When Sn<sub>i</sub> in AlAs (aluminum arsenide) (at the global minimum of its migration energy profile) is calculated with r2SCAN (remark: a rival form or path lies close; not checked against measurements), the relaxation volume in charge state +2 with the Fermi level at the valence band maximum is 26.6 Å³ and the defect relaxation volume in charge state +2 at E<sub>F</sub> = E<sub>CBM</sub> is 20.3 Å³. When aluminum and vanadium co-doped ZrO<sub>2</sub>, antipolar orthorhombic phase (Pbca), at 6.25% and 6.25% of cation sites, respectively (cell and ions relaxed to zero stress, single Zr<sub>28</sub>Al<sub>2</sub>V<sub>2</sub>O<sub>64</sub> SQS cell) is calculated with r2SCAN (remark: not checked against measurements), the energy difference from the monoclinic phase, E − E<sub>monoclinic</sub> is 74.2 meV per formula unit. When the band of the Al-C stretch of CH3 bonded to Al and Mo (mixed with the Mo-C stretch of CH3 bonded to Al and Mo; one mode per cell) at the reacting site after the step AlHMe2 → AlMe2* + H* on bare Mo(110) surface (computational cell 1.1 nm² in area) is calculated with PBEsol (remark: not checked against measurements; the product may have lower forms), the IR intensity per cell with the field normal to the surface is 3.7 km/mol. We ran DD-PBE0 on HSE06 geometries on the Li<sub>i</sub>-Pt<sub>Si</sub> associate in Si (charge -1, spin 1, about Cs symmetry, nucleus: Si with 1 Pt at 2.33 Å, 3 Si at 2.34 to 2.35 Å and 1 Li at 2.63 Å, 2.33 Å from the atom with the most spin) (remark: the ground state is unsure; sensitive to the k-mesh) and found that its net spin within the atom's Voronoi cell is 0.117 electrons. We ran PBEsol on the band of the Si-O stretch of OH bonded to Si (one mode per cell) at the reacting site before the step O-H* + SiMe3(NMe2) → O-SiMe3* + HNMe2 on α-quartz SiO2(10-10) with 7.6 vicinal silanols per nm² (1.3 nm² cell) (remark: such values missed their lab check in r2SCAN+rVV10; less sure, as it couples to atoms that were held) and found that its ν̃_harm is 889 cm-1. We ran HSE06 on O vacancy in amorphous In–Si–Zn–O with a cation ratio In:Si:Zn of 3:1:2 (3-site average, 2 In + 1 Zn around O, E<sub>F</sub> = E<sub>CBM</sub>, chemical potential from ½O<sub>2</sub>) (remark: a learned potential made the glass; not checked against measurements; some of its traps are shallow in r2SCAN, and may ionise in a larger cell) and found that its formation energy in charge state 0 is 3.05 eV. When the elementary step CCHC* → CHC* + C* over Rh(111) in the presence of 4.0 preadsorbed C* per nm² (slab area 1.01 × 10⁻¹⁴ cm² per cell) is calculated with RPBE//rev-vdW-DF2 (remark: the layer rearranges into a higher form than its reference, and a lower one may exist), the activation energy from the adsorbed reactant is 1.49 eV, the reverse barrier height, E<sub>b</sub>,rev, from products at infinite separation on the surface is 0.84 eV and the change in transition-state energy from the clean surface, with both energies relative to the gas is 0.83 eV. We ran HSE06//r2SCAN+rVV10 on the removal of one surface atom as GeBr4(g) on Br/Si<sub>0.5</sub>Ge<sub>0.5</sub>(100)-p(2×2) (buckled dimers) at 13.1 Br nm⁻², from the clean surface (periodic surface cell, 1.23 nm² in area) (remark: not checked against measurements; a rebuilt layer, which a real surface needn't reach; an upper bound; one random arrangement of the alloy) and found that its lowest removal energy found among the sites, with any ligands supplied by the surface is 1.33 eV.